amorphous HfO2 on monolayer WSe2, W atom (bonded to 5 Se at 2.47 to 2.55 Å; 2.6 Å from the defect's centre; 3.0 Å into the monolayer WSe2 from the interface) at a Se vacancy (charge -2; 1.6 Å into the monolayer WSe2 from the interface) in a stack
functional: HSE06 ΔSCF on HSE06+D3(BJ) geometries
remark: atoms' shifts narrowly missed their lab check; one small model of the interface
W 4f BE shift vs. the same atom without the defect: -1.40 eV

MgO (magnesium oxide) (Fm-3m, no. 225), H interstitial defect, defect charge +1, point group C3v
functional: RPBE at r²SCAN's lattice
H-O bond distance at the defect site: 0.982 Å
H···A distance (A = nearest acceptor faced by the defect H, here O): 2.181 Å

diamond cubic Si (Fd-3m, no. 227), complex formed by a substitutional N impurity and an O interstitial defect, most favourable atomic arrangement for each defect charge
functional: r2SCAN
relaxation volume ΔV_rel of the 0 charge state: -7.1 Å^3
biaxial strain coefficient of the defect formation energy ((001) plane, tensile positive), lowest value over all orientations, charge state 0: 46 meV/%
largest (most positive or least negative) strain derivative of the formation energy among defect orientations, (001) biaxial tension, q = 0: 67 meV/%
dE_f/dε for uniaxial stress ∥ [110] (ε > 0 in tension, q = 0, min. over orientations): -92 meV/%
strain sensitivity of the defect formation energy under [110] uniaxial tensile stress, signed maximum over orientations (q = 0): 135 meV/%

OH⁻ attack on cluster-modeled low-k organosilicate (Si(OSiH3)2(OH)-CH3) in water with Si-C bond rupture, 3 additional explicit water molecules, 1 M etchant, associative mechanism
functional: ωB97M-V/C-PCM//B3LYP-D4
remark: this method missed its lab check
Gibbs free energy of the reactant complex relative to the separated reactants at 25 °C: -9.7 kJ mol⁻¹
G(TS1) − G(separated reactants) for Si–O bond formation with H transfer at 25 °C: 50.4 kJ mol⁻¹
ΔG of the adduct intermediate with respect to the separate reactants at 25 °C: 22.1 kJ mol⁻¹
ΔG_TS2 relative to the free reactants (Si-C breaking with H transfer, T = 25 °C): 122.7 kJ mol⁻¹
product-complex free energy at 25 °C, referenced to the free reactants: -100.1 kJ mol⁻¹

gaseous SiH3(hmds), name: (bis(trimethylsilyl)amino)silane
functional: binary-encounter-Bethe (BEB) theory on Hartree-Fock orbitals with an ωB97M-V threshold
remark: not checked against measurements
Maxwellian EII rate coefficient at kT_e = 2 eV: 5.2e-16 m³/s
Maxwellian EII rate coefficient at kT_e = 3 eV: 4.7e-15 m³/s
Maxwellian EII rate coefficient at kT_e = 5 eV: 3.4e-14 m³/s
Maxwellian EII rate coefficient at kT_e = 10 eV: 1.9e-13 m³/s

gaseous AlH2(nBu), name: butyldihydridoaluminium
functional: r²SCAN-D4//ωB97X-D3(BJ)
remark: not checked against measurements
electron affinity (adiabatic): 0.39 eV
anion vertical detachment energy: 1.07 eV

m-HfO2, B interstitial defect, charge -1, atom: Hf with 7 O at 2.12 to 2.27 Å and 1 B at 2.31 Å, 2.3 Å from the defect
functional: r²SCAN ΔSCF
remark: such values missed their lab check, which had only other elements; the frozen core may make Hf's shifts 10 to 20% too large
initial-state term of ΔEB(Hf 4f) (defective minus perfect crystal): -0.70 eV

OH⁻-induced splitting of Si(OH)2F-OSi(OH)3 (SiO2 model cluster) at its Si–O bond under aqueous conditions, no further explicit waters, etchant at 1 mol/L, associative path
functional: ωB97M-V/C-PCM//B3LYP-D4
remark: this method missed its lab check; with so few waters the separated reactants lie too high, so the etchant seems too reactive
Gibbs free energy of activation ΔG‡ at 25 °C for the greatest climb from the reactants or any previously reached minimum: 37.1 kJ mol⁻¹
log10(k_Eyring/s⁻¹) per bond at 25 °C with 1 mol/L etchant: 6.3

RuH2(a) → RuH(a) + H(a) on the Al-terminated (100) face of RuAl
functional: RPBE//rev-vdW-DF2
energy barrier for the surface reaction from the adsorbed initial state: 1.18 eV

OH-terminated amorphous SiO2 (4.1 OH nm⁻²), O atom (in C4H10AlO; bonded to C and Al; accepting an H bond from O) of reacted AlMe2(OiPr) (split into C4H10AlO (on O) and CH3 (on Si)), areal coverage of 0.69 per square nanometer
functional: PBEsol ΔSCF on r²SCAN+rVV10 geometries
remark: not checked against measurements; one small patch, and a learned potential made the glass; the surface is metastable, as it has a lower form; other products may be lower
O 1s core-level shift with respect to O bound to C and Al in gaseous dimethylaluminum isopropoxide: 0.61 eV

SiBr3I adspecies on the Si termination of TaSi2(10-12)
functional: RPBE//rev-vdW-DF2
remark: the same calculation in rev-vdW-DF2 missed its lab check
adsorbate binding energy (negative = attractive): 0.34 eV
E_form using HBr, SiH4, HI and H2 gases as references: -2.21 eV

SiHBr3 adspecies on the Si termination of Mo3Si(110)
functional: r²SCAN+rVV10//rev-vdW-DF2
remark: the same calculation in rev-vdW-DF2 missed its lab check on binding energies; some starts fell apart, so it may be short-lived
adsorption free energy in the harmonic approximation at 200 °C and 10 Pa: 0.64 eV
adsorption free energy in the harmonic approximation at 300 °C and 10 Pa: 0.89 eV
adsorption free energy in the harmonic approximation at 400 °C and 10 Pa: 1.15 eV

CH3CNCH2* → CH2CNCH2* + H* on Al/Rh-terminated RhAl(110)
functional: RPBE//rev-vdW-DF2
remark: not checked against measurements
reaction energy relative to isolated adsorbed species, without coadsorbate interactions: -0.01 eV

reaction SiF3-OSi(CH3)3 + OH⁻ (aqueous Si–O cleavage, cluster model for silylated oxides or low-k films), 3 additional explicit water molecules, 1 M etchant, associative mechanism
functional: ωB97M-V/SMD//B3LYP-D4
remark: this method missed its lab check
product-complex free energy at 25 °C, referenced to the free reactants: -55.6 kJ mol⁻¹

α-Al2O3 (0001) (hydroxylated, bridging OH: 15.3 nm⁻²), O atom (in a molecule with no bond to the surface; bonded to H and C; accepting an H bond from O, donating an H bond to O) of intact adsorbed hexafluoroacetylacetone (enol), areal coverage of 0.73 per square nanometer
functional: HSE06 ΔSCF on r²SCAN+rVV10 geometries
remark: its lab check passed, but had no case like this; at best metastable, as a reacted form is lower; less sure, as electrons probably drifted into a level that the hole pulls down
O 1s binding energy (referenced to the vacuum level of the adsorbate-free surface, calibrated to one measured line): 539.30 eV
oxygen 1s core-electron binding energy shift (ΔCEBE) from the same level in the substrate: 5.15 eV

amorphous Si2N2O with 1.7 NH2, 3.4 OH and 3.4 NH per nm², reaction N-H* + PCl3 → N-PCl2* + HCl, 1.18 nm² cell, gas at 10 Pa
functional: transition-state theory on optB88-vdW//r²SCAN+rVV10
remark: not checked against measurements; its edge-sharing tetrahedra may be unusually reactive; one patch of a glass that a learned potential made; the adsorbed by-product has given its proton to another atom; the slab has a lower form
Ea for desorption of the gaseous product (Arrhenius, 250 °C): 0.62 eV
log10 of the desorption rate constant of the gaseous product in s⁻¹ at 250 °C: 10.5

SiHCl3(ads) → SiCl3(ads) + H(ads) on the Ru(0001) surface
functional: harmonic transition-state theory on r²SCAN+rVV10//rev-vdW-DF2
remark: the same calculation in rev-vdW-DF2 missed its lab check on barriers; it probably has a faster way to split; the saddle is mainly another motion than the bond's breaking
log₁₀ of the forward rate constant kf (s⁻¹) at 200 °C: 10.2
log₁₀ of the forward rate constant kf (s⁻¹) at 300 °C: 10.6
log₁₀ of the forward rate constant kf (s⁻¹) at 400 °C: 10.8
log10 kb (s⁻¹ per site, unit coverages) at 300 °C: -8.7
log10 of the reactive sticking probability at 300 °C: 0.0

clean (100) surface of cubic TaN after uptake of 5.2 F atoms/nm², periodic surface cell, 0.77 nm² in area
functional: RPBE//r²SCAN+rVV10
remark: r2SCAN+rVV10's magnetism here may be an artefact; the starting surface has a lower form
electronic work function: 5.22 eV
Φ(modified) − Φ(unmodified): 2.28 eV

a-Si3N4 slab terminated by NH2 (4.3 nm⁻²) and NH (4.3 nm⁻²), MoCl5 adsorbed on a full inhibitor layer of CF3COOH (bound by CF3COOH + NH2* → C2O2F3* + NH3; 3.4 per nm²), 10 Pa gas pressure, 1.16 nm² cell
functional: transition-state theory on optB88-vdW//r²SCAN+rVV10
remark: not checked against measurements; one patch of a glass that a learned potential made; the slab has a lower form; with estimated vibrations
log10 θeq of the intact molecule at 400 °C, neglecting reactions: -7.4

amorphous form of In2O3, In atom (with a share of the trapped electrons; neighbours O at 2.08, 2.11, 2.19 and 2.45 Å; nearest metal In at 2.73 Å; 3.54 Å from the defect) at interstitial H (charge -1; as a hydroxyl; nearest metals In at 2.6 Å, In at 2.7 Å, In at 2.8 Å, In at 2.9 Å and In at 3.0 Å)
functional: r²SCAN ΔSCF
remark: not checked against measurements; a learned potential made the glass; metals trap two of the electrons, and in HSE06 such forms are almost never as stable as charge +1; includes a lasting rearrangement of the glass; without the cell's charged background, about 0.2 eV higher per unit of positive charge
EB(In 3d) − ⟨EB(In 3d, defect-free film)⟩: -0.03 eV

a-InGaZnO4 (low density, 4.75 g/cc), In atom (bonded to 5 O; 3.76 Å from the defect) at an O vacancy holding one H (charge -1; as H on metal; the missing O was bonded to 2 In and 1 Ga; nearest metals Ga at 1.9 Å, In at 2.0 Å, In at 3.1 Å, Zn at 3.1 Å and In at 3.8 Å)
functional: r2SCAN
remark: such values missed their lab check, which had only other elements; a learned potential made the glass; it may ionize in a larger cell; metals trap two of the electrons, and in HSE06 such forms are almost never as stable as charge +1
¹¹⁵In quadrupolar coupling constant C_Q: -129 MHz
ηQ: 0.60

NH3(a) → NH2(a) + H(a) on the Al-terminated (110) face of Al3Ta
functional: rev-vdW-DF2
remark: this method missed its lab check
energy barrier for the surface reaction from the adsorbed initial state: 1.19 eV
transition-state energy relative to the gas-phase reactant: 0.32 eV

SiF4 adsorbed on Mo(110), with half a layer of O in threefold hollows (2×1), coverage 0.89 per nm², reacted: split into SiF3 (on O) and F (on Mo), 1 Si-F bond opened
functional: r²SCAN+rVV10
remark: not checked against measurements; other products may be lower
ΔE_ads, reactive, from the gas phase (exothermic < 0): -0.84 eV

gaseous AlCl2(NMe3)⁺, singlet, cation of: dichloro(trimethylamine)aluminium
functional: ωB97X-D3(BJ)
zero-point energy correction: 3.491 eV

4H-SiC (P63mc, no. 186), complex formed by a P atom occupying a Si lattice site and a H interstitial defect, 4H polytype, charge +1, spin 1/2, on the hexagonal site of Si, about C3v symmetry, nucleus: Si with 4 C at 1.86 to 1.93 Å, 2.65 Å from the atom with the most spin, mean of 3 alike
functional: PBEsol on HSE06 geometries
remark: this charge is never the stable one; the isotropic part lacks core polarization
²⁹Si Fermi contact term: -43.5 MHz
anisotropic HF interaction constant b for ²⁹Si (defined by A∥ = a + 2b): -0.94 MHz

C2/m β-Ga2O3 with 2.5% Ti substitution on the Ga sublattice (9.5×10²⁰ dopants/cm³), periodically repeated neutral dopants, site with 6 O neighbors, r2SCAN lattice constants of the pristine host, no SOC
functional: r2SCAN
remark: not checked against measurements; dopant states pin the Fermi level, so the carrier count is an estimate
mean energy of the lowest majority-spin Ti d level in the conduction band (above the valence band edge): 3.37 eV
bottom of the lowest majority-spin Ti d level in the conduction band (above the valence band edge): 3.36 eV
top of the lowest majority-spin Ti d level in the conduction band (above the valence band edge): 3.37 eV
electron occupancy of the lowest spin-up (majority) Ti d level in the conduction band: 93 %
share on Ti of the lowest majority-spin Ti d level in the conduction band: 88 %

gaseous Y(OH)3⁺, doublet, cation of: trihydroxoyttrium
functional: ωB97X-D3(BJ)
distance from the Y centre to the nearest ligand O atom: 1.950 Å
maximum centre-to-ligand Y–O distance: 2.099 Å
smallest angle subtended at yttrium by two bonded oxygen atoms: 65 degrees
widest O–Y–O angle: 120 degrees

gaseous WO2Me, name: methyldioxotungsten
functional: ωB97M-V without VV10//ωB97X-D3(BJ)
dipole moment: 4.02 D

clean Si(001)-2×1, with one As atom in the nearest like top site that isn't bonded to the site, reaction SiH2Cl2(g) → SiHCl2* + H* (dissociative adsorption) at the two atoms of one dimer (bare Si and bare Si), 2.36 nm² cell
functional: rev-vdW-DF2//r²SCAN+rVV10
remark: not checked against measurements
adsorption energy before reaction (negative if bound): -0.35 eV
E_rxn (product vs. separated reactants): -2.22 eV

*SiBrCl3 → *SiBrCl2 + *Cl on t-WSi2(112) (tetragonal phase, Si-terminated)
functional: rev-vdW-DF2
remark: not checked against measurements
reaction energy relative to isolated adsorbed species, without coadsorbate interactions: -1.55 eV

an O vacancy holding one H in amorphous In-Ga-Zn oxide (In:Ga:Zn = 5:1:3), charge -1, with H bonded to Zn at 1.62 Å, In at 2.09 Å, and 2.58 Å from the nearest O
functional: r2SCAN
remark: a learned potential made the glass; this method's wavenumbers just missed their lab check
frequency of the highest harmonic H mode: 1579 1/cm
Bader charge on H: -0.49 e

the reaction 1/4 Mo(s) + MoO2F2(g) → 3/4 MoO2(s) + 1/2 MoOF4(g)
functional: r²SCAN+rVV10//rev-vdW-DF2
remark: this method missed its lab check, putting depositions too far uphill
electronic energy of reaction: -1.52 eV
free energy change of the reaction at 200 °C, 1 bar of each gas: -0.92 eV
free energy change of the reaction at 300 °C, 1 bar of each gas: -0.80 eV
free energy change of the reaction at 400 °C, 1 bar of each gas: -0.68 eV